Computed values

With r2SCAN+rVV10, we obtain for In3 P1 S3 (Cm) a density of 4.26 g cm⁻³ and an E_coh of 3.55 eV per atom. Experimentally, In3 P1 S3 (cubic) has a density of 4.99 g/cm³.

Calculations on gamma′-Cu3Al with DFT-r2SCAN yield a density of 7.50 g cm⁻³, a signed distance to the hull of all other phases (positive above) of -2 meV per atom, an E_coh of 4.02 eV per atom and a total density of states (TDOS) at E_F of 0.32 per eV per atom.

With DFT-r2SCAN, we obtain for bcc niobium a density of 8.57 g cm⁻³, a signed distance to the hull of all other phases (positive above) of 0 meV per atom, an E_coh of 6.43 eV per atom and a total density of states (TDOS) at E_F of 1.42 per eV per atom. Experimentally, it has a density of 8.6 g/cm³ (wire) and a cohesive energy of 7.47 eV per atom (sublimation energy).

Calculations on the Gd-Co compound GdCo2 (Fd-3m) with DFT-r2SCAN yield a density of 9.74 g cm⁻³, a signed distance to the hull of all other phases (positive above) of 8 meV per atom, an E_coh of 4.57 eV per atom and a total density of states (TDOS) at E_F of 1.01 per eV per atom. Experimentally, it has a density of 9.6 g/cm³.

With DFT-r2SCAN, we obtain for strontium cadmium nitride (Sr4Cd2N) (I41/amd) a density of 4.57 g cm⁻³, a signed distance to the hull of all other phases (positive above) of 28 meV per atom, an E_coh of 2.47 eV per atom and a total density of states (TDOS) at E_F of 0.46 per eV per atom.

With DFT-r2SCAN, we obtain for ReBe2 (P63/mmc) a density of 11.61 g cm⁻³, a signed distance to the hull of all other phases (positive above) of -208 meV per atom, an E_coh of 5.45 eV per atom and a total density of states (TDOS) at E_F of 0.33 per eV per atom. Experimentally, ReBe2 (P63/mmc) has a density of 11.632 g/cm³ (X-ray density).

Calculations on the Mn-Fe compound Mn13Fe2 (P-1) with DFT-r2SCAN yield a density of 6.48 g cm⁻³, a signed distance to the hull of all other phases (positive above) of 40 meV per atom, an E_coh of 3.38 eV per atom and a total density of states (TDOS) at E_F of 0.56 per eV per atom.

Calculations on zinc thioaluminate (Fd-3m) with DFT-r2SCAN yield a density of 3.27 g cm⁻³, a signed distance to the hull of all other phases (positive above) of -27 meV per atom and an E_coh of 4.13 eV per atom. Measurements on ZnAl2S4 (Fd-3m) find a density of 3.3 g/cm³ (spinel).